H* transfer to an acac ligand of Mo(acac)2* giving Mo(acac)* + Hacac* on Mo(321), Hacac: acetylacetone (enol), acac: acetylacetonate
functional: harmonic transition-state theory on rev-vdW-DF2
remark: this method missed its lab check on barriers; a much lower path may exist; DFT didn't follow the whole path
common logarithm of the rate constant of the forward reaction in s⁻¹ per site, at 200 °C and unit coverages: -11.9
common logarithm of the rate constant of the forward reaction in s⁻¹ per site, at 300 °C and unit coverages: -7.2
common logarithm of the rate constant of the forward reaction in s⁻¹ per site, at 400 °C and unit coverages: -3.9
300 °C reverse rate constant per site at unit coverages, log10(k/s⁻¹): -2.6

CH3NCCH2* ⟶ CH2CNCH2* + H* at the Si-terminated (011) facet of IrSi (lattice constants b < a < c)
functional: harmonic transition-state theory on RPBE//rev-vdW-DF2
log10 of the forward rate coefficient in s⁻¹ at 200 °C: -3.7
log10 of the forward rate coefficient in s⁻¹ at 300 °C: -0.9
log10 of the forward rate coefficient in s⁻¹ at 400 °C: 1.2
300 °C reverse rate constant per site at unit coverages, log10(k/s⁻¹): 5.7
base-10 logarithm of the reactive sticking coefficient at 300 °C: -6.4

reaction TiCpCl3* + Al* → TiCpCl2* + AlCl* on Al-terminated γ-TiAl(110)
functional: harmonic transition-state theory on r2SCAN+rVV10//rev-vdW-DF2
remark: the same calculation in rev-vdW-DF2 missed its lab check on barriers; the energy of spin polarization is rev-vdW-DF2's; the slab's lower magnetic state isn't used
common logarithm of the rate constant of the forward reaction in s⁻¹ per site, at 200 °C and unit coverages: 10.1
common logarithm of the rate constant of the forward reaction in s⁻¹ per site, at 300 °C and unit coverages: 10.5
common logarithm of the rate constant of the forward reaction in s⁻¹ per site, at 400 °C and unit coverages: 10.8
300 °C reverse rate constant per site at unit coverages, log10(k/s⁻¹): -5.3

reaction Ru(tmm)(CO)* → Ru(CO)* + tmm* on Ru/Si-terminated CsCl-type RuSi(110), tmm: trimethylenemethane
functional: harmonic transition-state theory on r2SCAN+rVV10//rev-vdW-DF2
remark: the same calculation in rev-vdW-DF2 missed its lab check on barriers; the barrier may be too low, as DFT didn't follow the whole path; DFT didn't follow the whole path
log10 of the forward rate coefficient in s⁻¹ at 200 °C: -7.2
log10 of the forward rate coefficient in s⁻¹ at 300 °C: -3.6
log10 of the forward rate coefficient in s⁻¹ at 400 °C: -1.1
300 °C reverse rate constant per site at unit coverages, log10(k/s⁻¹): 4.8

the reaction Al(CH3)I* → Al(CH3)* + I* on Al-terminated Al3Ta(110)
functional: harmonic transition-state theory on optB88-vdW//rev-vdW-DF2
remark: the same calculation in rev-vdW-DF2 missed its lab check on barriers; the saddle has no imaginary mode on a rigid slab
log10 of the forward rate coefficient in s⁻¹ at 200 °C: 9.3
log10 of the forward rate coefficient in s⁻¹ at 300 °C: 9.8
log10 of the forward rate coefficient in s⁻¹ at 400 °C: 10.2
300 °C reverse rate constant per site at unit coverages, log10(k/s⁻¹): 12.1

reaction Al(C2H5)3* → Al(C2H5)2* + C2H5* on Al-terminated θ-CuAl2(001) precovered with 15.7 Al per nm², 1.46 nm² cell
functional: harmonic transition-state theory on rev-vdW-DF2
remark: this method missed its lab check on clean surfaces' barriers; the surface itself rearranges; no saddle, as the path falls straight to the products; may be too fast, as any rise to the separated fragments isn't counted
log10 of the forward rate coefficient in s⁻¹ at 200 °C: 12.2
log10 of the forward rate coefficient in s⁻¹ at 300 °C: 12.3
log10 of the forward rate coefficient in s⁻¹ at 400 °C: 12.3
base-10 logarithm of the reactive sticking coefficient at 300 °C: 0.0

bond scission of adsorbed C2H6 that gives C2H5* and H* on ruthenium (10-11)
functional: harmonic transition-state theory on rev-vdW-DF2
remark: this method missed its lab check on barriers
log10 of the forward rate coefficient in s⁻¹ at 200 °C: 7.8
log10 of the forward rate coefficient in s⁻¹ at 300 °C: 8.5
log10 of the forward rate coefficient in s⁻¹ at 400 °C: 9.0
300 °C reverse rate constant per site at unit coverages, log10(k/s⁻¹): 4.3
base-10 logarithm of the reactive sticking coefficient at 300 °C: -3.0

decomposition of surface-bound CCCCC to surface-bound CCC and C2 on silicon-terminated NbSi2(10-12)
functional: harmonic transition-state theory on RPBE//rev-vdW-DF2
remark: the surface itself rearranges
log10 of the forward rate coefficient in s⁻¹ at 200 °C: 2.8
log10 of the forward rate coefficient in s⁻¹ at 300 °C: 4.7
log10 of the forward rate coefficient in s⁻¹ at 400 °C: 5.9
300 °C reverse rate constant per site at unit coverages, log10(k/s⁻¹): 1.2

reaction Co(Cp)* → Co* + (Cp)* on Co/Si-terminated CoSi(100)
functional: harmonic transition-state theory on r2SCAN+rVV10//rev-vdW-DF2
remark: the same calculation in rev-vdW-DF2 missed its lab check on barriers; the energy of spin polarization is rev-vdW-DF2's; may be too high, as its change with spin is borrowed; a much lower path may exist; DFT didn't follow the whole path; the slab's lower magnetic state isn't used
log10 of the forward rate coefficient in s⁻¹ at 200 °C: -13.5
log10 of the forward rate coefficient in s⁻¹ at 300 °C: -8.8
log10 of the forward rate coefficient in s⁻¹ at 400 °C: -5.5
300 °C reverse rate constant per site at unit coverages, log10(k/s⁻¹): 7.8

reaction Ta((CH3)3CN)(N(CH3)2)2N* → Ta((CH3)3CN)(N(CH3)2)2* + N* on N-terminated ε-TaN(10-11)
functional: harmonic transition-state theory on RPBE//rev-vdW-DF2
remark: no saddle was found on the path
log10 of the forward rate coefficient in s⁻¹ at 200 °C: 0.6
log10 of the forward rate coefficient in s⁻¹ at 300 °C: 2.6
log10 of the forward rate coefficient in s⁻¹ at 400 °C: 4.0
300 °C reverse rate constant per site at unit coverages, log10(k/s⁻¹): 4.2

IrCl3* + Si* → IrCl2* + SiCl* step on the (111) surface of Ir
functional: harmonic transition-state theory on r2SCAN+rVV10//rev-vdW-DF2
remark: the same calculation in rev-vdW-DF2 missed its lab check on barriers; the barrier may be too low, as DFT didn't follow the whole path; a lower minimum lies just before the saddle
common logarithm of the rate constant of the forward reaction in s⁻¹ per site, at 200 °C and unit coverages: 12.1
common logarithm of the rate constant of the forward reaction in s⁻¹ per site, at 300 °C and unit coverages: 12.2
common logarithm of the rate constant of the forward reaction in s⁻¹ per site, at 400 °C and unit coverages: 12.2

the reaction cyclo[C(CH2CH3)(O)CHCHCHCH]* → CH3CH2C(O)CHCHCHCH* on Ni(111)
functional: harmonic transition-state theory on r2SCAN+rVV10//rev-vdW-DF2
remark: the same calculation in rev-vdW-DF2 missed its lab check on barriers
log10 of the forward rate coefficient in s⁻¹ at 200 °C: 8.5
log10 of the forward rate coefficient in s⁻¹ at 300 °C: 9.3
log10 of the forward rate coefficient in s⁻¹ at 400 °C: 9.9
log10 of the reverse rate constant in s⁻¹ at 300 °C: 5.0

bond scission of adsorbed AlH2Cl that gives AlHCl* and H* on copper (111)
functional: harmonic transition-state theory on rev-vdW-DF2
remark: this method missed its lab check on barriers
log10 of the forward rate coefficient in s⁻¹ at 200 °C: 12.8
log10 of the forward rate coefficient in s⁻¹ at 300 °C: 12.8
log10 of the forward rate coefficient in s⁻¹ at 400 °C: 12.8
300 °C reverse rate constant per site at unit coverages, log10(k/s⁻¹): 11.6
base-10 logarithm of the reactive sticking coefficient at 300 °C: 0.0

SiH3F* → SiH2F* + H* on the Mo/Si-terminated (110) surface of tetragonal MoSi2
functional: harmonic transition-state theory on RPBE//rev-vdW-DF2
remark: it probably has a faster way to split
log10 of the forward rate coefficient in s⁻¹ at 200 °C: 12.7
log10 of the forward rate coefficient in s⁻¹ at 300 °C: 12.7
log10 of the forward rate coefficient in s⁻¹ at 400 °C: 12.8
300 °C reverse rate constant per site at unit coverages, log10(k/s⁻¹): 12.0
base-10 logarithm of the reactive sticking coefficient at 300 °C: 0.0

reaction Ti(N(CH3)2)2(NH3)* → Ti(HN(CH3)2)(N(CH3)2)(NH2)* on N/Ti-terminated TiN(100)
functional: harmonic transition-state theory on RPBE//rev-vdW-DF2
log10 of the forward rate coefficient in s⁻¹ at 200 °C: 6.8
log10 of the forward rate coefficient in s⁻¹ at 300 °C: 7.9
log10 of the forward rate coefficient in s⁻¹ at 400 °C: 8.7
log10 of the reverse rate constant in s⁻¹ at 300 °C: 6.3

dissociation of Si(CH3)2(OC(CH3)(CHC(CH3)(O)))* into acac* and Si(CH3)2* on the Co(0001) surface, acac: acetylacetonate
functional: harmonic transition-state theory on r2SCAN+rVV10//rev-vdW-DF2
remark: the same calculation in rev-vdW-DF2 missed its lab check on barriers; its magnetic state may differ from rev-vdW-DF2's
log10 of the forward rate coefficient in s⁻¹ at 200 °C: 3.1
log10 of the forward rate coefficient in s⁻¹ at 300 °C: 5.0
log10 of the forward rate coefficient in s⁻¹ at 400 °C: 6.2
300 °C reverse rate constant per site at unit coverages, log10(k/s⁻¹): 5.1

the reaction CH2NH* → CH2* + NH* on W(110)
functional: harmonic transition-state theory on RPBE//rev-vdW-DF2
log10 of the forward rate coefficient in s⁻¹ at 200 °C: 6.5
log10 of the forward rate coefficient in s⁻¹ at 300 °C: 7.7
log10 of the forward rate coefficient in s⁻¹ at 400 °C: 8.6
300 °C reverse rate constant per site at unit coverages, log10(k/s⁻¹): -3.1
base-10 logarithm of the reactive sticking coefficient at 300 °C: 0.0

elementary step CH2CCHCCH2* → CH2CCHCCH* + H* at the Ni/Si-terminated (111) surface of NiSi
functional: harmonic transition-state theory on optB88-vdW//rev-vdW-DF2
remark: the same calculation in rev-vdW-DF2 missed its lab check on barriers; the surface itself rearranges
log10 of the forward rate coefficient in s⁻¹ at 200 °C: 0.3
log10 of the forward rate coefficient in s⁻¹ at 300 °C: 2.5
log10 of the forward rate coefficient in s⁻¹ at 400 °C: 4.1
300 °C reverse rate constant per site at unit coverages, log10(k/s⁻¹): -0.8

Al(CH3CH(CH2)CH3)2Cl* dissociation to Al(CH3CH(CH2)CH3)Cl* + CH3CH(CH2)CH3* on the Al/Ir termination of IrAl(110)
functional: harmonic transition-state theory on rev-vdW-DF2
remark: this method missed its lab check on barriers; an adsorbate has partly split
log10 of the forward rate coefficient in s⁻¹ at 200 °C: 6.3
log10 of the forward rate coefficient in s⁻¹ at 300 °C: 7.5
log10 of the forward rate coefficient in s⁻¹ at 400 °C: 8.3

the reaction cyclo[CCHCHCHCH]* → cyclo[CCCHCHCH]* + H* on Si-terminated Mo3Si(110)
functional: harmonic transition-state theory on r2SCAN+rVV10//rev-vdW-DF2
remark: the same calculation in rev-vdW-DF2 missed its lab check on barriers
log10 of the forward rate coefficient in s⁻¹ at 200 °C: 3.6
log10 of the forward rate coefficient in s⁻¹ at 300 °C: 5.3
log10 of the forward rate coefficient in s⁻¹ at 400 °C: 6.5
300 °C reverse rate constant per site at unit coverages, log10(k/s⁻¹): 8.1

SiFCH3* → CH3* + SiF* step on the Si-terminated PtSi(011) surface, indexed with b < a < c
functional: harmonic transition-state theory on optB88-vdW//rev-vdW-DF2
remark: the same calculation in rev-vdW-DF2 missed its lab check on barriers
log10 of the forward rate coefficient in s⁻¹ at 200 °C: 0.3
log10 of the forward rate coefficient in s⁻¹ at 300 °C: 2.4
log10 of the forward rate coefficient in s⁻¹ at 400 °C: 3.9
300 °C reverse rate constant per site at unit coverages, log10(k/s⁻¹): -1.6

splitting of Al(CH2CHCH2)(C2H5)2* into Al(CH2CHCH2)(C2H5)* + C2H5* on the mixed aluminum/rhodium-terminated RhAl(110) surface
functional: harmonic transition-state theory on r2SCAN+rVV10//rev-vdW-DF2
remark: the same calculation in rev-vdW-DF2 missed its lab check on barriers
log10 of the forward rate coefficient in s⁻¹ at 200 °C: 10.8
log10 of the forward rate coefficient in s⁻¹ at 300 °C: 11.3
log10 of the forward rate coefficient in s⁻¹ at 400 °C: 11.7
base-10 logarithm of the reactive sticking coefficient at 300 °C: 0.0

elementary step CHOH* → COH* + H* at the Al/Co-terminated (110) surface of CoAl
functional: harmonic transition-state theory on rev-vdW-DF2
remark: this method missed its lab check on barriers; no saddle, as the path falls straight to the products
log10 of the forward rate coefficient in s⁻¹ at 200 °C: 13.0
log10 of the forward rate coefficient in s⁻¹ at 300 °C: 13.1
log10 of the forward rate coefficient in s⁻¹ at 400 °C: 13.1
300 °C reverse rate constant per site at unit coverages, log10(k/s⁻¹): 3.2

loss of one O atom from adsorbed OSiO to the surface, forming SiO* and O*, on Si-terminated TiSi2 (C54) (111)
functional: harmonic transition-state theory on optB88-vdW//rev-vdW-DF2
remark: the same calculation in rev-vdW-DF2 missed its lab check on barriers; the surface itself rearranges
log10 of the forward rate coefficient in s⁻¹ at 200 °C: 8.0
log10 of the forward rate coefficient in s⁻¹ at 300 °C: 8.8
log10 of the forward rate coefficient in s⁻¹ at 400 °C: 9.4